TiNb₃(PO₄)₆ in P1, triclinic was studied in r2SCAN+U, where its single-crystal elastic constant C24 equals -12.6 GPa, its single-crystal elastic constant C25 equals 0.8 GPa, its single-crystal elastic constant C26 equals -0.2 GPa, its single-crystal elastic constant C34 equals 0.6 GPa, its single-crystal elastic constant C35 equals 1.9 GPa and its single-crystal elastic constant C36 equals -0.5 GPa.
Cu2MgSiSe2S2 in C2 was studied in r²SCAN, where its single-crystal elastic constant C44 equals 39.4 GPa, its single-crystal elastic constant C55 equals 26.0 GPa, its single-crystal elastic constant C66 equals 40.1 GPa, its single-crystal elastic constant C15 equals -12.8 GPa, its single-crystal elastic constant C25 equals -1.5 GPa and its single-crystal elastic constant C35 equals 7.4 GPa.
Within r²SCAN, Fe₄NiRh₃ in I4/mmm, tetragonal is found to have a single-crystal elastic constant C11 of 302 GPa, a single-crystal elastic constant C12 of 127 GPa, a single-crystal elastic constant C13 of 192 GPa, a single-crystal elastic constant C33 of 224 GPa, a single-crystal elastic constant C44 of 106 GPa and a single-crystal elastic constant C66 of 83.4 GPa.
Within r²SCAN, K₄SnSb₂F₁₄ in P1̄, triclinic is found to have a single-crystal elastic constant C11 of 52.7 GPa, a single-crystal elastic constant C12 of 19.0 GPa, a single-crystal elastic constant C13 of 19.6 GPa, a single-crystal elastic constant C22 of 45.8 GPa, a single-crystal elastic constant C23 of 17.5 GPa and a single-crystal elastic constant C33 of 42.7 GPa.
ZrNiGe in Pnma, orthorhombic was studied in r²SCAN, where its single-crystal elastic constant C44 equals 98.9 GPa, its single-crystal elastic constant C55 equals 90.3 GPa and its single-crystal elastic constant C66 equals 110 GPa.
Within r²SCAN, Fe₂Ni₅Pd₂ in C2/m, monoclinic is found to have a single-crystal elastic constant C44 of 119 GPa, a single-crystal elastic constant C55 of 109 GPa, a single-crystal elastic constant C66 of 116 GPa, a single-crystal elastic constant C15 of 3.6 GPa, a single-crystal elastic constant C25 of 0.8 GPa and a single-crystal elastic constant C35 of -3.4 GPa.
Within r²SCAN, Zr₂TiIr₃ in Immm, orthorhombic is found to have a single-crystal elastic constant C11 of 296 GPa, a single-crystal elastic constant C12 of 175 GPa, a single-crystal elastic constant C13 of 125 GPa, a single-crystal elastic constant C22 of 344 GPa, a single-crystal elastic constant C23 of 167 GPa and a single-crystal elastic constant C33 of 335 GPa.
Within r²SCAN, ZnAuF6 in P21/c is found to have a single-crystal elastic constant C11 of 46.3 GPa, a single-crystal elastic constant C12 of 34.8 GPa, a single-crystal elastic constant C13 of -1.0 GPa, a single-crystal elastic constant C22 of 62.2 GPa, a single-crystal elastic constant C23 of 5.5 GPa and a single-crystal elastic constant C33 of 109 GPa.